Q: What does r2SCAN give for HfSn2O4 [P21/c]?
A: The average electron effective mass is 0.62 m_e.

Q: What does r2SCAN+D4 give for Y2CI2 [R-3m, #166]?
A: The average electron effective mass is 0.55 m_e.

Q: What does r2SCAN+rVV10 give for PbSnS2 (lead tin sulfide) [P21, #4]?
A: The average electron effective mass is 0.31 m_e.

Q: What does r2SCAN+rVV10 give for Rb2HgCdBr6 [Fm-3m]?
A: The average electron effective mass is 0.14 m_e.

Q: What does r2SCAN+rVV10 give for Cd5Te4Cl2 [C2/c]?
A: The average electron effective mass is 0.14 m_e.

Task: estimate the r2SCAN+rVV10 result for CuSi2P3 [Cmc21].
Answer: average electron effective mass 0.39 m_e

Q: What does r2SCAN+rVV10 give for CsTlI3 (cesium thallium iodide) [R-3, #148]?
A: The average electron effective mass is 0.26 m_e.

Q: What does r2SCAN give for rock-salt ScN?
A: The average electron effective mass is 0.25 m_e.